DFT results

According to HISS, LaCoSb (#109) (on the lattice of LaCoAs) has a calculated VBM–CBM gap of 0.00 eV.
According to HSE03, ZrSe3 (P21/m) (+2% biaxial strain in the (001) plane) has a calculated direct gap E_g,dir of 1.369 eV.
At the HSE12s level, BaRu₂BiP (#107) (remark: without LO-TO splitting) shows a highest phonon wavenumber at q = 0 (without LO–TO splitting) of 373 cm-1.
According to MACE-MPA-0 (machine-learned potential), Mn₅Co (#189) has a compression modulus of 182 GPa.